Calculated properties

Calculations on rhombohedral Y₃Pd₂ (R3̄, No. 148) with PBEsol yield a ρph(300 K) along the most conductive axis of 185.76 μΩ cm, an electrical resistivity anisotropy ratio (max/min) of 1.23, an electron-phonon resistivity at 77 K in the Ziman approximation of 45.02 μΩ cm, a phonon-limited (1/ρ)(dρ/dT) at T = 300 K of 0.343 % per K, an electron mean free time in the Drude model at 300 K of 6.4 fs and a plasma frequency (PBEsol) of 1.90 eV. Calculations on monoclinic ScTi₅N₄ (C2/m, No. 12) with r²SCAN yield a ρph(300 K) along the most conductive axis of 22.76 μΩ cm. Calculations on Ti3ZnO (Cmcm) with PBEsol yield a ρph(300 K) along the most conductive axis of 25.07 μΩ cm, an electrical resistivity anisotropy ratio (max/min) of 4.09, an electron-phonon resistivity at 77 K in the Ziman approximation of 5.28 μΩ cm, a phonon-limited (1/ρ)(dρ/dT) at T = 300 K of 0.396 % per K, an electron mean free time in the Drude model at 300 K of 9.6 fs and a plasma frequency (PBEsol) of 3.25 eV. With PBEsol, we obtain for trigonal TiV₂C₃ (P3̄m1, No. 164) a ρph(300 K) along the most conductive axis of 36.91 μΩ cm, an electrical resistivity anisotropy ratio (max/min) of 1.02, an electron-phonon resistivity at 77 K in the Ziman approximation of 2.54 μΩ cm, a phonon-limited (1/ρ)(dρ/dT) at T = 300 K of 0.449 % per K, an electron mean free time in the Drude model at 300 K of 6.6 fs and a plasma frequency (PBEsol) of 4.47 eV. With r²SCAN, we obtain for orthorhombic LiMgIn (Cmcm, No. 63) (spin-orbit: if heavy) a ρph(300 K) along the most conductive axis of 11.12 μΩ cm, an electrical resistivity anisotropy ratio (max/min) of 1.14, an electrical resistivity due to phonon scattering at 77 K in the Ziman approximation, using r2SCAN with any correction for spin-orbit interaction of 2.22 μΩ cm, a (1/ρ)(dρ/dT) of the phonon-limited resistivity at 300 K in r2SCAN with any SOC correction of 0.357 % per K, an electron transport relaxation time τtr at 300 K (Drude model, r2SCAN, incl. any SOC correction) of 9.4 fs and a bare plasma frequency from the r2SCAN functional, after any correction for spin-orbit effects of 6.58 eV. Calculations on Ti3MoAl2 (P-3m1) with PBEsol yield a ρph(300 K) along the most conductive axis of 59.23 μΩ cm, an electrical resistivity anisotropy ratio (max/min) of 1.11, an electron-phonon resistivity at 77 K in the Ziman approximation of 7.46 μΩ cm, a phonon-limited (1/ρ)(dρ/dT) at T = 300 K of 0.381 % per K, an electron mean free time in the Drude model at 300 K of 31.3 fs and a plasma frequency (PBEsol) of 1.60 eV. Calculations on orthorhombic La₃AsS₂ (Immm, No. 71) with PBEsol yield a ρph(300 K) along the most conductive axis of 16.07 μΩ cm, an electrical resistivity anisotropy ratio (max/min) of 1.08, an electron-phonon resistivity at 77 K in the Ziman approximation of 2.68 μΩ cm, a phonon-limited (1/ρ)(dρ/dT) at T = 300 K of 0.360 % per K, an electron mean free time in the Drude model at 300 K of 13.3 fs and a plasma frequency (PBEsol) of 4.72 eV. Calculations on monoclinic Sc₃Se₂S₂ (C2/m, No. 12) with r²SCAN yield a ρph(300 K) along the most conductive axis of 25.60 μΩ cm. Calculations on ErNi2Ge2 (I4/mmm) with r²SCAN yield a ρph(300 K) along the most conductive axis of 15.48 μΩ cm. Calculations on antiperovskite Sc3InN (Pm-3m) with PBEsol yield a ρph(300 K) along the most conductive axis of 19.49 μΩ cm, an electrical resistivity anisotropy ratio (max/min) of 1.00, an electron-phonon resistivity at 77 K in the Ziman approximation of 1.46 μΩ cm, a phonon-limited (1/ρ)(dρ/dT) at T = 300 K of 0.426 % per K, an electron mean free time in the Drude model at 300 K of 28.5 fs and a plasma frequency (PBEsol) of 2.97 eV. With r²SCAN, we obtain for monoclinic La₅B₂N₆ (C2/m, No. 12) a ρph(300 K) along the most conductive axis of 27.71 μΩ cm. Calculations on orthorhombic Ca₃Pd₂Zn₉ (Immm, No. 71) with r²SCAN yield a ρph(300 K) along the most conductive axis of 17.29 μΩ cm. Calculations on hexagonal Nb₃Se₄ (P6₃/m, No. 176) with r²SCAN yield a ρph(300 K) along the most conductive axis of 146.28 μΩ cm. With PBEsol, we obtain for γ-CuTi-type ZrAg a ρph(300 K) along the most conductive axis of 13.94 μΩ cm, an electrical resistivity anisotropy ratio (max/min) of 1.13, an electron-phonon resistivity at 77 K in the Ziman approximation of 2.45 μΩ cm, a phonon-limited (1/ρ)(dρ/dT) at T = 300 K of 0.357 % per K, an electron mean free time in the Drude model at 300 K of 16.0 fs and a plasma frequency (PBEsol) of 4.60 eV. Calculations on tetragonal LaSc₄Pd₅ (P4/mmm, No. 123) with r²SCAN yield a ρph(300 K) along the most conductive axis of 13.22 μΩ cm. With PBEsol, we obtain for trigonal Fe₂Co₃Al (P3̄m1, No. 164) a ρph(300 K) along the most conductive axis of 4.64 μΩ cm, an average transport spin polarization P (phonon scattering only) of 91 %, an absolute value of the average spin polarisation of the phonon-limited current of 91 % and a highest spin polarisation of the phonon-limited conductivity along any direction of 92 %. With PBEsol, we obtain for Hf2ZnN (P63/mmc) a ρph(300 K) along the most conductive axis of 32.00 μΩ cm, an electrical resistivity anisotropy ratio (max/min) of 1.98, an electron-phonon resistivity at 77 K in the Ziman approximation of 7.75 μΩ cm, a phonon-limited (1/ρ)(dρ/dT) at T = 300 K of 0.358 % per K, an electron mean free time in the Drude model at 300 K of 8.3 fs and a plasma frequency (PBEsol) of 3.92 eV. Calculations on CsCl-type ZrRu (spin-orbit: if heavy) with r²SCAN yield a ρph(300 K) along the most conductive axis of 6.18 μΩ cm, an electrical resistivity anisotropy ratio (max/min) of 1.00, an electrical resistivity due to phonon scattering at 77 K in the Ziman approximation, using r2SCAN with any correction for spin-orbit interaction of 0.77 μΩ cm, a (1/ρ)(dρ/dT) of the phonon-limited resistivity at 300 K in r2SCAN with any SOC correction of 0.373 % per K, an electron transport relaxation time τtr at 300 K (Drude model, r2SCAN, incl. any SOC correction) of 34.5 fs and a bare plasma frequency from the r2SCAN functional, after any correction for spin-orbit effects of 4.79 eV. Calculations on hexagonal TaRhGa (P6̄2m, No. 189) with PBEsol yield a ρph(300 K) along the most conductive axis of 49.26 μΩ cm, an electrical resistivity anisotropy ratio (max/min) of 2.36, an electron-phonon resistivity at 77 K in the Ziman approximation of 12.74 μΩ cm, a phonon-limited (1/ρ)(dρ/dT) at T = 300 K of 0.359 % per K, an electron mean free time in the Drude model at 300 K of 6.2 fs and a plasma frequency (PBEsol) of 3.13 eV. With r²SCAN, we obtain for trigonal Ca₇LaN₃ (P3m1, No. 156) a ρph(300 K) along the most conductive axis of 14.38 μΩ cm. With PBEsol, we obtain for tetragonal FeCo₈ (I4/mmm, No. 139) a ρph(300 K) along the most conductive axis of 2.38 μΩ cm, an average transport spin polarization P (phonon scattering only) of 93 %, an absolute value of the average spin polarisation of the phonon-limited current of 93 % and a highest spin polarisation of the phonon-limited conductivity along any direction of 94 %. Calculations on Zr2RuSi2 (C2/m) with r²SCAN yield a ρph(300 K) along the most conductive axis of 46.06 μΩ cm. With r²SCAN, we obtain for Zr2Be2Zn (P4/mbm) (spin-orbit: if heavy) a ρph(300 K) along the most conductive axis of 64.11 μΩ cm, an electrical resistivity anisotropy ratio (max/min) of 1.62, an electrical resistivity due to phonon scattering at 77 K in the Ziman approximation, using r2SCAN with any correction for spin-orbit interaction of 12.58 μΩ cm, a (1/ρ)(dρ/dT) of the phonon-limited resistivity at 300 K in r2SCAN with any SOC correction of 0.390 % per K, an electron transport relaxation time τtr at 300 K (Drude model, r2SCAN, incl. any SOC correction) of 17.7 fs and a bare plasma frequency from the r2SCAN functional, after any correction for spin-orbit effects of 1.79 eV. Calculations on Ti6Ge5 (Ibam) with r²SCAN yield a ρph(300 K) along the most conductive axis of 92.23 μΩ cm.